DFT results

[r2SCAN meta-GGA] KZn2Ge2 in I4/mmm: abs. cross section per particle volume (small sphere in water, 400–700 nm) = 8.4 μm²/μm³, abs. cross section per particle volume (small sphere in water, 700–1350 nm) = 10 μm²/μm³
[r2SCAN meta-GGA] Ca2Cu4GeSi in P-3m1: abs. cross section per particle volume (small sphere in water, 400–700 nm) = 26 μm²/μm³, abs. cross section per particle volume (small sphere in water, 700–1350 nm) = 5.5 μm²/μm³
[r²SCAN+rVV10] C18H12AuS12 in P-1: abs. cross section per particle volume (small sphere in water, 400–700 nm) = 3.0 μm²/μm³, abs. cross section per particle volume (small sphere in water, 700–1350 nm) = 3.2 μm²/μm³
[r2SCAN meta-GGA] VRu3Si in Cmcm: abs. cross section per particle volume (small sphere in water, 400–700 nm) = 7.1 μm²/μm³, abs. cross section per particle volume (small sphere in water, 700–1350 nm) = 2.5 μm²/μm³
[r2SCAN meta-GGA] MgInSn4 in C2/m: abs. cross section per particle volume (small sphere in water, 400–700 nm) = 7.3 μm²/μm³, abs. cross section per particle volume (small sphere in water, 700–1350 nm) = 1.6 μm²/μm³
[r2SCAN meta-GGA] Ba2SrLaO4 in P2/m: abs. cross section per particle volume (small sphere in water, 400–700 nm) = 5.9 μm²/μm³, abs. cross section per particle volume (small sphere in water, 700–1350 nm) = 40 μm²/μm³
[r2SCAN meta-GGA] YScPdPt in F-43m: abs. cross section per particle volume (small sphere in water, 400–700 nm) = 33 μm²/μm³, abs. cross section per particle volume (small sphere in water, 700–1350 nm) = 7.6 μm²/μm³
[r2SCAN meta-GGA] TiNbPtAl in Pmmm: abs. cross section per particle volume (small sphere in water, 400–700 nm) = 18 μm²/μm³, abs. cross section per particle volume (small sphere in water, 700–1350 nm) = 4.5 μm²/μm³